Simulation summary

Task: estimate the r2SCAN result for CuPd4Te in No. 63.
Answer: bulk resistivity times mean free path along the axis where the product is largest 19.7 ×10⁻¹⁶ Ω m²

Task: estimate the r2SCAN result for SrIrPtGe2 in P4/nmm.
Answer: D(E_F) with spin-orbit interaction 0.38 per eV per atom